DFT results

| Compound | Case | Theory | Remark | Charge state with minimum formation energy at the GaN VBM [e] | Stable charge state at the CBM of GaN [e] |
|---|---|---|---|---|---|
| a Ga vacancy near the interface of SiO2 on GaN(1-100) | 3.4 Å into the GaN from interface 2, at a site bonded to 4 N | r2SCAN | one site in one model; shallow levels aren't counted; the defect moves or rebonds away from this site | 3 | -3 |
| C_N near the Al₂O₃/GaN(0001) interface | Al₂O₃/GaN interface 1, gallium-polar (0001) orientation of the GaN, 4.1 Å into the GaN | HSE06 | one site in one model; shallow levels aren't counted | 1 | -1 |